Computed values

compound	symmetry	case	method	remark	result	measured
Ta6PdC5	#194	-	r2SCAN meta-GGA	-	shear modulus 147.9 GPa; modulus of elasticity 380 GPa	-
BeSi2Sb2	#22	-	r²SCAN+rVV10	-	E_form 0.04 eV/atom	-
FeIr3	I4/mmm	(213) surface	r2SCAN meta-GGA	-	E_surf 2.67 J m-2	-
SnSF2	#1	-	r²SCAN+rVV10	-	calculated minimum direct energy gap 0.90 eV	-
Cr3AlC	#221	-	r2SCAN meta-GGA	-	density ρ 5.28 g/cm^3; signed distance to the hull of all other phases (positive above) 86 meV/atom; energy of cohesion 4.36 eV/atom; D(E_F) 0.39 per eV per atom	-
ZnGa2SiS6	Cc	-	r²SCAN+rVV10	-	density ρ 3.40 g/cm^3; signed distance to the hull of all other phases (positive above) 107 meV/atom; energy of cohesion 3.85 eV/atom	-
Cr2Mo2Te5	#2	-	r²SCAN+rVV10	-	E_form -0.35 eV/atom	-
AgSnF5·H2O	#7	-	DD-RSH-CAM with spin-orbit coupling	-	calculated band gap 7.58 eV	-
FeHfZrS5	P21/m	-	r²SCAN+rVV10	-	density ρ 4.53 g/cm^3; signed distance to the hull of all other phases (positive above) 22 meV/atom; energy of cohesion 5.58 eV/atom	-
YNiNbO5	#2	-	r²SCAN+U	-	signed distance to the hull of all other phases (positive above) 67 meV/atom	-
CrNiSi2	#4	-	r2SCAN meta-GGA	-	density ρ 6.00 g/cm^3; signed distance to the hull of all other phases (positive above) 98 meV/atom; energy of cohesion 4.65 eV/atom; D(E_F) 0.31 per eV per atom	-
Be3Te8SeO16F12	#1	-	HSE06+D3	-	E_form -1.66 eV/atom	-
NiHfSe4	#3	-	r²SCAN+rVV10	-	net magnetization 0.00 Bohr magnetons per atom	-
Mn2NbAl	Fm-3m	(331) surface	DFT (PBEsol)	-	WF 4.12 eV	-
Gd2HfO5	#63	-	r2SCAN meta-GGA	-	K_0 148 GPa	-
Ni3NbO6	#14	-	r²SCAN+U	-	volume per atom 10.5 Å³ per atom	-
CrV3O8	#1	-	r²SCAN+U	-	E_form -2.39 eV/atom	-
CaFe2ScN3	#11	-	r2SCAN meta-GGA	-	net magnetization 0.00 Bohr magnetons per atom	-
ScGaSb2	Pnma	-	r²SCAN+rVV10	-	net magnetization 0.00 Bohr magnetons per atom	-
Fe4Ni2Pt	Cmmm	-	r2SCAN meta-GGA	-	largest site-resolved magnetic moment 3.19 μ_B; saturation magnetic polarisation J_s 1.85 T; absolute value of the spin polarization at E_F 58 %; energy of the lowest non-ferromagnetic order relative to the ferromagnetic state 12 meV per magnetic atom	-
MgTe	#131	(210) slab	r²SCAN+rVV10	perhaps lowered by a distortion	E_surf 0.19 J m-2	-
CsFeO2	#64	-	HSE06 hybrid DFT	-	calculated band gap 4.42 eV	-
CaTiO3	R3c	-	r2SCAN meta-GGA	-	calculated band gap 3.22 eV	CaTiO3 (perovskite, Pnma): band gap = 3.5 eV (approximate)
ordered GaSe0.5S0.5	#160	-	r²SCAN+rVV10	-	shear modulus 21 GPa; modulus of elasticity 52 GPa	-